First-principles data

We ran PBEsol ΔSCF on r2SCAN+rVV10 geometries on a surface Mo atom (bonded to 10 Mo, and to Cl and Ti of the adsorbate; 0.1 Å above the adsorbate-free surface's top heavy atom; one of 2 alike) beside the adsorbed product of the step TiCl2* → TiCl* + Cl* (earlier: TiCl4 dissociates at its bond to Cl, then the fragment gives Cl to the face) on adsorbate-free Mo (110) facet (surface coverage 0.89 nm⁻²) (remark: its lab check passed, but had no case like this; the product may have lower forms) and found that its Mo 3d5/2 binding energy (referenced to the Fermi level, calibrated to one measured line) is 227.77 eV and its Mo 3d5/2 core-level shift with respect to the substrate line is -0.13 eV.